With DFT-r2SCAN, we obtain for ordered Hg0.5Zn0.5S0.5Te0.5 (P-4m2, no. 115) (remark: without LO-TO splitting) a top zone-centre optical mode of 266 cm⁻¹. With MACE-MPA-0 (machine-learned potential), we obtain for FeCoNi6 (P4/mmm, no. 123) a bulk modulus of 215 GPa. Calculations on Co5Pd (R32, no. 155) (-2% uniaxial strain along [1-100]) with DFT-PBEsol yield a DOS near E_F (about ±0.2 eV) of 0.884 states/eV per atom, a spin polarization near the Fermi level of -67.41 %, a maximum site-projected spin moment of 1.697 μ_B, an energy difference ΔE with respect to the unstrained lattice of 3.991 meV/atom and an axial stress under uniaxial loading (tensile positive) of -5.950 GPa. Calculations on AlB3N3P (Imm2, no. 44) (at 4.5 GPa) with GFN1-xTB (tight binding) yield a m_h* (harmonic average over directions) of 1.011 m0. Calculations on ordered CdTe0.25S0.25Se0.5 (P3m1, no. 156) (+1.5% biaxial strain in the (0001) plane) with DFT-PBEsol yield a strain perpendicular to the (0001) plane of -1.387 %. Calculations on CdGa2Se4 (I-4, no. 82) (on the lattice of CdGa2S4) with DFT-PBE yield a calculated min. direct gap of 1.472 eV. Experiment gives unstrained CdGa2Se4 (I-4) a smallest direct gap of 2.5 eV (direct, photoconductivity). Calculations on GeSi5C5Sn (P3, no. 143) with HSE06@PBE yield a calculated min. direct gap of 2.620 eV. Calculations on TiSiC2 (P3m1) (-2% biaxial strain in the (0001) plane) with PET-OMat-S (machine-learned potential) (remark: without LO-TO splitting) yield a top zone-centre optical mode of 747 cm⁻¹. Calculations on 2H-AuAlO2 (-1% biaxial strain in the (0001) plane) with DFT-PBEsol yield an energy difference ΔE with respect to the unstrained lattice of 3.014 meV/atom, an average in-plane stress (tensile positive) of -3.946 GPa and a m_h* (harmonic average over directions) of 1.508 m0. Calculations on MoGe2 (Pnma) (+2% uniaxial strain along [001]) with DFT-PBE yield a DOS near E_F (about ±0.4 eV) of 0.165 states/eV per atom, an energy difference ΔE with respect to the unstrained lattice of 5.453 meV/atom and an axial stress under uniaxial loading (tensile positive) of 5.418 GPa. With MACE-MPA-0 (machine-learned potential), we obtain for BaMgOS (R3m) a lowest ω_opt(Γ) (< 0 if imaginary) of 65.28 cm⁻¹. Calculations on Sb2S3 (Pnma, no. 62) with HSE06@PBE yield a calculated bandgap of 1.7 eV. Experiment gives it a band gap of 1.72 eV (orthorhombic, 298 K, direct). With DFT (LDA), we obtain for RuCoNi2Si8 (P2/m) (-3% biaxial strain in the (001) plane, other dimensions held) a DOS near E_F (about ±0.4 eV) of 0.228 states/eV per atom and an average in-plane stress (tensile positive) of -14.99 GPa. Calculations on NiPd (Pm-3m, no. 221) with PW91 yield a DOS near E_F (about ±0.2 eV) of 1.406 states/eV per atom, a ⟨v_F⟩ of 2.894 10⁵ m/s, a spin polarization near the Fermi level of -60.63 % and a maximum site-projected spin moment of 0.820 μ_B. With DFT-PBEsol, we obtain for SrFeO2 (P4/mmm) a lowest ω_opt(Γ) (< 0 if imaginary) of -246.1 cm⁻¹. Calculations on Ca3SnI8 (P3m1, no. 156) (on the lattice of Pb3SnI8) with HSE06@PBE yield a calculated bandgap of 2.7 eV.